DFT results

Mg2Sc3GaO8 [Cm], neutral Ga on the Sc site (site 1 of 3), 28-atom cell, from the pure elements by HSE06 (remark: doubtful: it includes the strain energy of another functional's geometry) → defect formation energy 5.37 eV
Zr2IBr5 [Amm2], neutral Br monovacancy (site 2 of 3), 32-atom cell, from the pure elements by HSE06+D3(BJ) (remark: doubtful: it includes the strain energy of another functional's geometry) → defect formation energy 4.38 eV
Nb2Co3Cu [R-3m], neutral Co monovacancy, 24-atom cell, from the pure elements by SevenNet-l3i5 (machine-learned potential) → defect formation energy 1.34 eV
SrNiGe3 [I4mm], neutral Ge monovacancy (6-fold site), 25-atom cell, from the pure elements by HSE06 (remark: doubtful: it includes the strain energy of another functional's geometry) → defect formation energy 1.36 eV
Ga5As4Sb [I-4], neutral Ga on the Sb site, 40-atom cell, from the pure elements by r2SCAN+D4 (remark: doubtful: it includes the strain energy of another functional's geometry) → defect formation energy 1.70 eV
ScGa4AlN6 [P3m1], neutral Sc on the Ga site (site 1 of 4), 36-atom cell, from the pure elements by SCAN+rVV10 (remark: doubtful: it includes the strain energy of another functional's geometry) → defect formation energy -2.26 eV
Cr2Ir3B5 [Imm2], neutral Ir on the Cr site, 50-atom cell, from the pure elements by r2SCAN → defect formation energy 0.35 eV
Pd3Au2In2 [R-3m], neutral Pd monovacancy (14-fold site), 28-atom cell, from the pure elements by PET-OMat-S (machine-learned potential) → defect formation energy 1.00 eV
La2Au3AgAl4 [P-4m2], neutral Au monovacancy (5-fold site), 30-atom cell, from the pure elements by MS-PBEl (remark: doubtful: it includes the strain energy of another functional's geometry) → defect formation energy 3.12 eV
Cs4TlBi3 [Pmm2], neutral Bi monovacancy (site 2 of 3), 32-atom cell, from the pure elements by PBEsol → defect formation energy 1.35 eV
TiWCN [P3], neutral Ti vacancy (site 1 of 3), 36-atom cell, from the pure elements by PBEsol → defect formation energy 6.99 eV
Sr2NiTaO6 [I4/m], neutral Ni monovacancy, 40-atom cell, from the pure elements by PBEsol → defect formation energy 4.50 eV
Pb3SnSe4 [I4/mmm], neutral Li interstitial, 32-atom cell, from the pure elements by PBEsol (remark: doubtful: it includes the strain energy of another functional's geometry) → defect formation energy -0.31 eV
Ga3NAs2 [Pmm2], neutral N monovacancy, 24-atom cell, from the pure elements by r2SCAN → defect formation energy 1.74 eV
CaPdO3 [Cmcm], neutral Ca monovacancy, 30-atom cell, from the pure elements by PBEsol → defect formation energy 7.91 eV
Hf5Ti2C7 [P-1], neutral Hf monovacancy (site 3 of 3), 42-atom cell, from the pure elements by PET-MAD-S 1.6 (machine-learned potential) → defect formation energy 8.90 eV
Hf3Pt2PdZnIn2 [Cm], neutral Zn on the Hf site (13-fold site), 27-atom cell, from the pure elements by HSE06 (remark: doubtful: it includes the strain energy of another functional's geometry) → defect formation energy 1.70 eV
Zn6SSe5 [Pmm2], neutral Se monovacancy (site 1 of 3), 24-atom cell, from the pure elements by SevenNet-0 (machine-learned potential) → defect formation energy 3.57 eV
Co4PtAl5 [P4/mmm], neutral Co vacancy (site 2 of 2), 40-atom cell, from the pure elements by HSE06 (remark: doubtful: it includes the strain energy of another functional's geometry) → defect formation energy 1.21 eV
In2Ga2STe5 [Cm], neutral native Ga interstitial, 30-atom cell, from the pure elements by r2SCAN+SOC (remark: doubtful: it includes the strain energy of another functional's geometry) → defect formation energy 1.14 eV
TaMo3Se7Te [Cm], neutral Mo monovacancy (next to 6 Se), 24-atom cell, from the pure elements by r2SCAN (remark: doubtful: it includes the strain energy of another functional's geometry) → defect formation energy 4.07 eV
Mg2AgGeTe4 [I-42m], neutral native Mg interstitial, 32-atom cell, from the pure elements by LDA (remark: doubtful: it includes the strain energy of another functional's geometry) → defect formation energy -1.28 eV
CoIrSi4 [P4/mmm], neutral Ir vacancy, 24-atom cell, from the pure elements by PBEsol → defect formation energy 2.98 eV
La8IrPt5 [I-4], neutral Pt-on-La antisite (next to 3 Pt), 28-atom cell, from the pure elements by PET-OMAD-S (machine-learned potential) → defect formation energy 0.61 eV